Relaxed structures from a DFT study of the reaction (CH3)3CNH2* → CH3C(CH2)(CH3)NH2* + H* on Ru(0001) precovered with 4.9 C2H5 per nm²

They can include metastable forms and reference structures, such as a clean host or a free molecule. Learned potentials proposed many of the starting structures, and made any amorphous part.

A slab (C10H25Ru64), relaxed in rev-vdW-DF2 with the first 32 atoms held:
99
Lattice="10.8425 0 0 -5.4212 9.3898 0 0 0 25" pbc="T T F"
Ru 0 1.565 6
Ru 2.711 1.565 6
Ru 5.421 1.565 6
Ru 8.132 1.565 6
Ru -1.355 3.912 6
Ru 1.355 3.912 6
Ru 4.066 3.912 6
Ru 6.777 3.912 6
Ru -2.711 6.26 6
Ru 0 6.26 6
Ru 2.711 6.26 6
Ru 5.421 6.26 6
Ru -4.066 8.607 6
Ru -1.355 8.607 6
Ru 1.355 8.607 6
Ru 4.066 8.607 6
Ru 1.355 0.783 8.138
Ru 4.066 0.783 8.138
Ru 6.777 0.783 8.138
Ru 9.487 0.783 8.138
Ru 0 3.13 8.138
Ru 2.711 3.13 8.138
Ru 5.421 3.13 8.138
Ru 8.132 3.13 8.138
Ru -1.355 5.477 8.138
Ru 1.355 5.477 8.138
Ru 4.066 5.477 8.138
Ru 6.777 5.477 8.138
Ru -2.711 7.825 8.138
Ru 0 7.825 8.138
Ru 2.711 7.825 8.138
Ru 5.421 7.825 8.138
Ru 4.075 3.903 10.243
Ru 4.081 8.605 10.237
Ru -0.004 1.546 10.262
Ru 8.156 1.544 10.257
Ru 2.727 1.567 10.267
Ru 5.406 1.554 10.275
Ru -1.364 3.924 10.278
Ru 1.374 3.908 10.263
Ru 6.779 3.913 10.271
Ru -0.017 6.247 10.255
Ru -2.698 6.258 10.271
Ru 2.731 6.26 10.258
Ru 5.418 6.258 10.279
Ru -4.062 8.6 10.293
Ru -1.37 8.609 10.279
Ru 1.368 8.6 10.258
Ru 1.359 0.765 12.334
Ru 6.792 0.786 12.313
Ru 0.022 3.13 12.297
Ru 8.12 3.097 12.319
Ru 5.392 3.151 12.313
Ru 1.381 5.498 12.303
Ru 4.1 5.452 12.325
Ru 6.749 5.495 12.323
Ru -2.748 7.808 12.339
Ru -0.005 7.812 12.31
Ru 5.391 7.807 12.326
Ru 4.079 0.779 12.415
Ru 9.441 0.774 12.38
Ru 2.653 3.102 12.372
Ru -1.388 5.453 12.405
Ru 2.665 7.765 12.368
C 8.352 1.461 14.123
C 1.461 2.635 14.114
C 1.498 7.078 14.059
H 8.025 2.557 14.231
H 0.339 2.935 14.164
H 1.298 5.936 14.152
H 0.425 7.489 14.193
H 7.353 0.927 14.278
H 1.397 1.528 14.345
C 4.441 0.809 14.564
C -1.463 5.148 14.557
H 5.366 0.224 14.701
H 4.713 1.849 14.827
H -2.083 4.261 14.759
H -0.435 4.877 14.855
H -2.985 6.601 15.147
H -2.693 8.895 15.064
H 1.917 4.424 15.276
H -1.321 7.183 15.327
H 9.621 0.193 15.397
C 9.17 1.194 15.403
C 2.048 3.337 15.353
C -1.96 6.296 15.418
H 3.202 7.007 15.423
C 2.173 7.393 15.405
C 3.37 0.273 15.522
H -0.858 1.926 15.488
H 3.125 3.151 15.452
H 2.21 8.476 15.573
H 2.706 1.064 15.886
H 1.613 6.944 16.245
H 8.542 1.293 16.307
H 1.55 3.001 16.281
H -1.587 9.209 16.415
H -1.974 6.012 16.489
